Simulation summary

compound & symmetry & method & result & experimental value \\
\hline
Fe4RhPt4B & P1 & r2SCAN & density 13.89 g/cm³; cohesive energy 5.44 eV/atom; states at Fermi level 0.581 per eV per atom & - \\
HfGe$_4$O$_{10}$ & C2/m, monoclinic & r2SCAN & density 6.57 g/cm³; cohesive energy 5.47 eV/atom & - \\
aluminum oxide Al$_2$O$_3$ & C2/c, monoclinic & r2SCAN & density 3.68 g/cm³; energy above competing phases 44 meV/atom; cohesive energy 6.41 eV/atom & Al2O3 (phase not stated): density = 3.98 g/cm³ (single crystal, whisker), cohesive energy = 6.386 eV per atom (heats of formation) \\
Sc17Ti4Ta4C21 & P-1 & r2SCAN & density 5.26 g/cm³; energy above competing phases 24 meV/atom; cohesive energy 6.80 eV/atom & - \\
ordered Zr$_3$Ge$_{0.5}$Si$_{0.5}$ & Amm2, orthorhombic & r2SCAN & density 6.37 g/cm³; energy above competing phases 65 meV/atom; cohesive energy 5.88 eV/atom; states at Fermi level 0.85 per eV per atom & - \\
Ni2Au3Zn2Ga & P4/nmm & r2SCAN & density 13.26 g/cm³; energy above competing phases 33 meV/atom; cohesive energy 3.39 eV/atom; states at Fermi level 0.37 per eV per atom & - \\
Mn3H13P7O17 & P1 & r2SCAN+U+rVV10 & density 2.22 g/cm³; energy above competing phases 33 meV/atom & - \\
Sr$_{39}$LaCu$_{15}$HgO$_{64}$ & Cm, monoclinic & r2SCAN+U & density 5.57 g/cm³ & - \\
cobalt manganese scandium oxide Co$_2$MnSc$_6$O$_{12}$ & I4$_1$/amd, tetragonal & r2SCAN+U+rVV10 & density 4.18 g/cm³; energy above competing phases 33 meV/atom & - \\
gadolinium chromium oxide Gd$_2$Cr$_3$O$_{12}$ & Pba2, orthorhombic & r2SCAN & density 4.16 g/cm³; energy above competing phases -84 meV/atom; cohesive energy 5.55 eV/atom & - \\
nickel gold oxide Ni$_9$Au$_2$O$_{13}$ & Pm, monoclinic & r2SCAN & density 7.65 g/cm³; energy above competing phases 30 meV/atom; cohesive energy 4.56 eV/atom; states at Fermi level 0.19 per eV per atom & - \\
RbCa6Nb16O32 & P2 & r2SCAN & density 5.16 g/cm³; energy above competing phases 46 meV/atom; cohesive energy 6.59 eV/atom; states at Fermi level 0.11 per eV per atom & - \\
ThGeO & I4$_1$/amd, tetragonal & r2SCAN & density 9.61 g/cm³; energy above competing phases 8 meV/atom; cohesive energy 6.65 eV/atom; states at Fermi level 0.23 per eV per atom & - \\
Sc$_2$O$_2$Te & P2$_1$/m, monoclinic & r2SCAN & density 4.85 g/cm³; energy above competing phases -9 meV/atom; cohesive energy 6.26 eV/atom & - \\
K2C2O4 & Pbam & r2SCAN+rVV10 & density 2.50 g/cm³; energy above competing phases 32 meV/atom; cohesive energy 5.30 eV/atom & - \\
titanium tantalum gold nitride TiTaAuN & P6$_3$mc, hexagonal & r2SCAN & density 13.18 g/cm³; energy above competing phases 115 meV/atom; cohesive energy 6.16 eV/atom; states at Fermi level 0.54 per eV per atom & - \\